Simulation summary

the reaction Rh(MeCp)(chd)* + O* → Rh(cyclo[CH2CHCHCHCHCH])(MeCp)* + OH* on Rh(100), chd: 1,3-cyclohexadiene | r2SCAN+rVV10//rev-vdW-DF2 (remark: the same calculation in rev-vdW-DF2 missed its lab check; an adsorbed state has a lower form, perhaps behind a barrier; a lower minimum lies just before the saddle; the top lies below the separated reactants or products) | activation energy Ea (reference: reactants adsorbed separately): -0.74 eV
ALD surface step MoOCl3* + Si* → MoOCl2* + SiCl* on Mo(110) with 10.7 nm⁻² of preadsorbed Si, lateral cell area: 1.12 nm² | rev-vdW-DF2 (remark: this method missed its lab check on clean surfaces' barriers; the surface itself rearranges; an adsorbed state may be short-lived) | activation energy Ea (reference: reactants adsorbed separately): 0.33 eV
elementary step CH3C(O)O* + O* → CH2C(O)O* + OH* on Ir(100) | RPBE//rev-vdW-DF2 (remark: the barrier may be too low, as DFT didn't follow the whole path; a lower minimum lies just before the saddle) | activation energy Ea (reference: reactants adsorbed separately): 1.44 eV
reaction Ta(N(CH3)2)5(NH)* + H* → Ta(N(CH3)2)4(NH)* + HN(CH3)2* on N-terminated ε-TaN(10-11) | optB88-vdW//rev-vdW-DF2 (remark: the same calculation in rev-vdW-DF2 missed its lab check) | activation energy Ea (reference: reactants adsorbed separately): 1.89 eV
elementary step MoI4* + H* → MoI3* + HI* on hexagonal MoSi2(10-11) with Si termination | rev-vdW-DF2 (remark: this method missed its lab check; the surface itself rearranges; the path's real top is probably higher; only an estimate, as no saddle converged; further bonds break past the saddle) | activation energy Ea (reference: reactants adsorbed separately): 1.17 eV
N2H4* + CH3O* -> CH3OH* + NH2NH* on Hf/N-terminated HfN (100) | r2SCAN+rVV10//rev-vdW-DF2 (remark: the same calculation in rev-vdW-DF2 missed its lab check; a lower minimum lies just before the saddle) | activation energy Ea (reference: reactants adsorbed separately): 0.70 eV
reaction WO2Cl2* + Si* → WO2Cl* + SiCl* on Si-terminated tetragonal WSi2(112) precovered with 12.9 O per nm², lateral cell area: 1.24 nm² | r2SCAN+rVV10//rev-vdW-DF2 (remark: the same calculation in rev-vdW-DF2 missed its lab check on clean surfaces' barriers; the surface itself rearranges; an adsorbed state may be short-lived; it may split as it lands; the layer rearranges into a higher form than its reference, and a lower one may exist; the barrier may be far too high, as the path may not begin at the reactant's lowest pose; may include a further rebuilding of the surface; only an estimate, as no saddle converged) | activation energy Ea (reference: reactants adsorbed separately): 3.07 eV
Ni(TMEDA)(C2H5)Cl* + H* → Ni(TMEDA)Cl* + C2H6* on Ni(111), tmeda: tetramethylethylenediamine | RPBE//rev-vdW-DF2 (remark: the barrier may be far too high, as the path may not begin at the reactant's lowest pose; only an estimate, as no saddle converged; further bonds break past the saddle) | activation energy Ea (reference: reactants adsorbed separately): 0.24 eV
the reaction RuCl2(CO)3* + Al* → RuCl(CO)3* + AlCl* on Al/Ru-terminated RuAl(110) | optB88-vdW//rev-vdW-DF2 (remark: the same calculation in rev-vdW-DF2 missed its lab check) | activation energy Ea (reference: reactants adsorbed separately): 0.38 eV
reaction Co(iPr-amd)* + O* → Co* + CH3CH(CH3)NC(CH3)(O)NCH(CH3)CH3* on Co(0001), iPr-amd: N,N'-diisopropylacetamidinate | RPBE//rev-vdW-DF2 (remark: the path's real top is probably higher; only an estimate, as no saddle converged) | activation energy Ea (reference: reactants adsorbed separately): 2.33 eV
the reaction RhCl3* + H* → RhCl2* + HCl* on Al/Rh-terminated RhAl(110) precovered with 11.9 H per nm², 1.01 nm² cell | optB88-vdW//rev-vdW-DF2 (remark: the same calculation in rev-vdW-DF2 missed its lab check on clean surfaces' barriers; it may split as it lands; the layer rearranges into a higher form than its reference, and a lower one may exist) | activation energy Ea (reference: reactants adsorbed separately): 1.74 eV
reaction NbF5* + Si* → NbF4* + SiF* on Si-terminated NbSi2(10-12) precovered with 13.7 Si per nm², lateral cell area: 1.53 nm² | optB88-vdW//rev-vdW-DF2 (remark: the same calculation in rev-vdW-DF2 missed its lab check on clean surfaces' barriers; a ligand has nearly left the adsorbed molecule; the surface itself rearranges; the layer has a lower arrangement that the search missed) | activation energy Ea (reference: reactants adsorbed separately): 0.55 eV
reaction Zr(CH3CH(CH2)CH3)Cl3* + H* → ZrCl3* + CH3CH(CH3)CH3* on Al-terminated D023-ZrAl3(110) | RPBE//rev-vdW-DF2 | activation energy Ea (reference: reactants adsorbed separately): 0.55 eV
the reaction Al(CH3CH(CH2)CH3)* + H* → Al* + CH3CH(CH3)CH3* on Al/Cu-terminated θ-CuAl2(101) | r2SCAN+rVV10//rev-vdW-DF2 (remark: the same calculation in rev-vdW-DF2 missed its lab check) | activation energy Ea (reference: reactants adsorbed separately): 1.69 eV
elementary step *Co(tmeda)Cl2 + *AlCl3 → *Co(tmeda)Cl + *AlCl4 on CoAl(110) (Al/Co-terminated), tmeda: tetramethylethylenediamine | rev-vdW-DF2 (remark: this method missed its lab check; the program warned about an electronic state; a lower minimum lies just before the saddle; only an estimate, as no saddle converged; further bonds break past the saddle) | activation energy Ea (reference: reactants adsorbed separately): 0.37 eV
the reaction CH3OH* + Cl* → CH3O* + HCl* on Ru(0001) precovered with 5.9 Cl per nm², 1.02 nm² cell | optB88-vdW//rev-vdW-DF2 (remark: the same calculation in rev-vdW-DF2 missed its lab check on clean surfaces' barriers; the saddle has no imaginary mode on a rigid slab; the barrier may be too low, as DFT didn't follow the whole path; DFT didn't follow the whole path; the saddle is mainly another motion than the bond's breaking) | activation energy Ea (reference: reactants adsorbed separately): 1.65 eV | reverse Ea relative to isolated adsorbed products: 0.62 eV
elementary step CHCHCHCHCO* + O* → CCHCHCHCO* + OH* on Pt(111) | rev-vdW-DF2 (remark: this method missed its lab check) | activation energy Ea (reference: reactants adsorbed separately): 1.46 eV